Crystal & System & Functional & Result \\
\hline
cubic boron nitride & point defect Cr$_\text{B}$, charge 0, spin 3/2, about C2v symmetry, nucleus: B with 4 N at 1.53 to 1.59 Å, 2.55 Å from the atom with the most spin, mean of 4 alike & r²SCAN on HSE06 geometries & ¹¹B nuclear quadrupole coupling eQV_zz/h 0.36 MHz; net spin within the atom's Voronoi cell 0.011 electrons \\
zinc blende silicon carbide & B$_\text{C}$-N$_\text{C}$, 3C polytype, charge +1, spin 1/2, about Cs symmetry, nucleus: B with 4 Si at 1.91 to 1.98 Å, part of the defect and with the most spin & hybrid DFT (HSE06) & ¹¹B nuclear quadrupole coupling eQV_zz/h 1.98 MHz; EFG asymmetry parameter η 0.06; net spin within the atom's Voronoi cell 0.323 electrons; s-orbital spin population in the atom's PAW sphere 0.009 electrons; local p-channel spin population (PAW-sphere projection) 0.187 electrons \\